Formula	Space group	System	Method	Result
triclinic AgGaBr2I2	#1	neutral silver vacancy, relative to the pure elements, supercell of 30 atoms	r²SCAN	E_form 1.46 eV
hexagonal La2O3	P-3m1	(10-11) surface, 11.8 Å film	r²SCAN	E_surf 1.31 J/m^2
(110) monoclinic Sr2Ru3O8 surface	#12	thickness t = 5.4 Å	HSE06	calculated energy gap 1.68 eV
tetragonal MgTi4O8	#119	neutral antisite magnesium on the titanium sublattice, 26 atoms per supercell	GFN1-xTB (tight binding)	density of states within about 0.4 eV of the Fermi energy 0.698 states/eV per atom